DFT results

HSE06-D3(BJ)//r²SCAN+rVV10 run on amorphous SiO2 with 4.1 OH per nm², reaction [C2H3O2]* + Mo(NMe2)4 → NMe2* + [C2H3O2]Mo(NMe2)3 (Mo(NMe2)4 = tetrakis(dimethylamido)molybdenum) at a full inhibitor layer of acetic acid (bound by AcOH + OH* → C2H3O2* + H2O; 3.4 per nm²), 1.45 nm² cell (remark: not checked against measurements; an unconfirmed saddle; one patch of a glass that a learned potential made; the slab has a lower form) finished: transition-state energy relative to the separated reactants = 0.04 eV, surface reaction barrier starting from the adsorbed state = 0.55 eV
r²SCAN+rVV10 run on clean (0001) surface of ruthenium, reaction [C4H9S]* + AlMe3 → Me* + [C4H9S]AlMe2 (AlMe3 = trimethylaluminium) at a full inhibitor layer of butanethiol (bound by BuSH → C4H9S* + ½ H2; 5.7 per nm²), in-plane cell area 1.57 nm² (remark: not checked against measurements; from a constrained structure, not a true saddle; the top may be a constrained point on the way into the layer) finished: transition-state energy relative to the separated reactants = 1.43 eV
optB88-vdW//r²SCAN+rVV10 run on amorphous Al₂O₃ surface bearing 7.2 OH groups per nm², reaction [C2H5O]* + Hf(NMe2)4 → NMe2* + [C2H5O]Hf(NMe2)3 (Hf(NMe2)4 = tetrakis(dimethylamido)hafnium) at a full inhibitor layer of ethanol (bound by EtOH + OH* → C2H5O* + H2O; 5.4 per nm²), less one molecule per cell,, in-plane cell area 1.11 nm² (remark: not checked against measurements; from a constrained structure, not a true saddle; one patch of a glass that a learned potential made; the slab has a lower form) finished: transition-state energy relative to the separated reactants = 0.03 eV, surface reaction barrier starting from the adsorbed state = 1.23 eV
HSE06-D3(BJ)//r²SCAN+rVV10 run on amorphous Si3N4 with 4.3 NH2 and 4.3 NH per nm², reaction [C2H3O2]* + MoO2(acac)2 → acac* + [C2H3O2]MoO2(acac) (MoO2(acac)2 = bis(acetylacetonato)dioxomolybdenum) at a full inhibitor layer of acetic acid (bound by AcOH + NH2* → C2H3O2* + NH3; 4.3 per nm²), 1.16 nm² cell (remark: not checked against measurements; a higher saddle may lie on the way; from a constrained structure, not a true saddle; its edge-sharing tetrahedra may be unusually reactive; one patch of a glass that a learned potential made; the slab has a lower form) finished: transition-state energy relative to the separated reactants = 2.35 eV, surface reaction barrier starting from the adsorbed state = 3.46 eV
rev-vdW-DF2//r²SCAN+rVV10 run on amorphous HfO₂ surface bearing 6.7 OH groups per nm², reaction O-[C4H12NSi]* + HfI4 → O-HfI3* + [C4H12NSi]I at a full inhibitor layer of bis(dimethylamino)dimethylsilane (bound by SiMe2(NMe2)2 + H* → SiC4H12N* + C2H7N; 1.7 per nm²), less one molecule per cell,, in-plane cell area 1.19 nm² (remark: not checked against measurements; one patch of a glass that a learned potential made) finished: transition-state energy relative to the separated reactants = 0.31 eV, surface reaction barrier starting from the adsorbed state = 1.37 eV, energy of the adsorbed products relative to the separated reactants = -0.58 eV, overall energy change of reaction from isolated reactants to isolated products = 0.19 eV
optB88-vdW//r²SCAN+rVV10 run on clean (110) surface of tungsten, reaction MoCl5 → MoCl4* + Cl* at a full inhibitor layer of methanethiol (bound by MeSH → CH3S* + ½ H2; 8.1 per nm²), less one molecule per cell,, in-plane cell area 1.48 nm² (remark: not checked against measurements; the reference layer relaxed to a lower form) finished: transition-state energy relative to the separated reactants = -0.91 eV, ΔE_TS = E_TS(with inhibitor) − E_TS(without inhibitor), best site on each surface = 5.08 eV